crystal  symmetry  system  functional  remark  result
amorphous In2O3  -  O atom (bonded to 3 In; 2.91 Å from the defect) at interstitial H (charge -1; as H on metal; nearest metals In at 1.9 Å, In at 2.7 Å, In at 2.9 Å, In at 3.1 Å and In at 3.2 Å)  r²SCAN  such values missed their lab check; a learned potential made the glass; usually not the lowest form at this charge  oxygen-17 quadrupolar coupling C_Q 5.82 MHz; quadrupolar asymmetry parameter η_Q 0.64
clean (-111) facet of m-ZrO2  -  reaction Zr* + GeCl4(g) → [1 Ge in Zr's place]* + ZrCl4(g) at a top Zr atom (originally bonded to 6 O), 1.33 nm² slab cell  rev-vdW-DF2//r2SCAN+rVV10  not checked against measurements  ΔE_conv 2.24 eV
cubic Y2O3  Ia-3  Hf on Y's site next to a vacancy of O, in its lowest form at each charge  HSE06  not checked against measurements  minimum principal component of the elastic dipole tensor, charge state +1, Fermi level at the valence band maximum (positive for expansion) -7.8 eV; median eigenvalue of P_ij for q = +1 and E_F = E_v (positive = lattice expansion) -5.9 eV; largest principal value of the elastic dipole tensor in charge state +1 with the Fermi level at the VBM (positive for lattice expansion) -3.8 eV
the reaction HfCp2* → Hf(Cp)* + (Cp)* on Hf/N-terminated HfN(100)  -  -  harmonic transition-state theory on r2SCAN+rVV10//rev-vdW-DF2  the same calculation in rev-vdW-DF2 missed its lab check on barriers; DFT didn't follow the whole path  log10 of the rate constant of the forward reaction in s⁻¹ at 200 °C 2.5; log10 of the rate constant of the forward reaction in s⁻¹ at 300 °C 4.5; log10 of the rate constant of the forward reaction in s⁻¹ at 400 °C 5.9; log₁₀(k_−1/s⁻¹), reverse step, per site with θ = 1 for each reacting adsorbate, T = 300 °C 4.2